Q: What does transition-state theory on optB88-vdW//r2SCAN+rVV10 give for the reaction Si2Cl6 → Si2Cl6* (between the inhibitors) at a full inhibitor layer of (dimethylamino)trimethylsilane (bound by SiMe3(NMe2) → SiC5H14N* + ½ H2; 2.0 per nm²) on bare W(110) (1.48 nm² cell, gas at 10 Pa) (remark: not checked against measurements; from a constrained structure, not a true saddle; other bonds change too; the inhibitors move aside, over an unknown barrier; the top may be a constrained point on the way into the layer; with estimated vibrations)?
A: The log10 of the site-normalized net reaction rate in s⁻¹ at 250 °C, with competing channels neglected is -9.7, the log10 of the site-normalized net reaction rate in s⁻¹ at 400 °C, with competing channels neglected is -7.7 and the log10 of the site-normalized net reaction rate in s⁻¹ at 550 °C, with competing channels neglected is -6.4.

Task: estimate the transition-state theory with Eckart tunneling on ωB97M-V//ωB97X-D3(BJ) result for the exchange reaction MoF6(g) + Al(N(CH3)2)3(g) → Mo(N(CH3)2)F5(g) + Al(N(CH3)2)2F(g) (remark: not checked against measurements; overstated, as the saddle lies below the reactants).
Answer: decadic logarithm of the fraction of reactive collisions in the infinite-pressure limit at 100 °C -4.4, decadic logarithm of the fraction of reactive collisions in the infinite-pressure limit at 200 °C -4.6, decadic logarithm of the fraction of reactive collisions in the infinite-pressure limit at 300 °C -4.7 and decadic logarithm of the fraction of reactive collisions in the infinite-pressure limit at 400 °C -4.7

Q: What does HSE06 give for the zinc interstitial in zinc blende InSb (remark: a lower state may be missing; a charge may not be stable; a further charge may be stable; this method missed its lab check)?
A: The highest stable charge state is 2 e.

Q: What does HSE06-D3(BJ)//r2SCAN+rVV10 with a ωB97M-V cluster correction give for the etch step (*O)3SiF + HCl(g) → (*O)2SiClF + *OH (HCl breaking the Si-O back bond) on amorphous SiO2 surface with 1.4 free OH/nm² (at the Si that starts bonded to F at 1.58, O at 1.63, O at 1.63 and O at 1.65 Å, whose 1.65 Å bond breaks, 1.45 nm² cell) (remark: not checked against measurements; one patch of a glass that a learned potential made; one site of one small amorphous model; other bonds change too; the surface is metastable, as it has a lower form)?
A: The energy change on forming the product from the separated reactants is -1.25 eV.